First-principles data

| Crystal | Space group | System | Method | Remark | Result |
|---|---|---|---|---|---|
| Pd4Au4Bi | - | (100) film, about 9 Å thick (on the ordered crystal's own axes), with Cd for the outermost Au | EV93 | - | D(E) averaged from about 0.2 eV below to about 0.2 eV above E_F 0.532 states/eV per atom |
| Se | Pm-3m | - | LDA | - | D(E) averaged from about 0.2 eV below to about 0.2 eV above E_F 0.476 states/eV per atom; ⟨v_F⟩ 16.34 10⁵ m/s |
| CsBH4 | - | film, in (001) orientation,, thickness ≈ 14 Å, indices referred to the ordered cell, Br substituted for the outermost H | HSE | doubtful: this k-mesh is coarse for a metal | work function Φ 2.38 eV |
| LiNbO3 | Pm | N_O (2-fold site), 1/18 substitution | LDA | - | total magnetic moment per cell 1 Bohr magnetons; largest on-site spin moment 0.250 Bohr magnetons |